| Compound | Space group | Case | Functional | Remark | Surface energy [J/m2] |
|---|---|---|---|---|---|
| YbNiAl | No. 189 | (10-10) surface plane, 11.4 Å thick layer | HSEsol | doubtful: it includes the strain energy of another functional's geometry | 1.21 |
| Ti4VGe3 | I4/mcm | (101) surface, 8.8 Å film | HSE12s | doubtful: it includes the strain energy of another functional's geometry | 2.09 |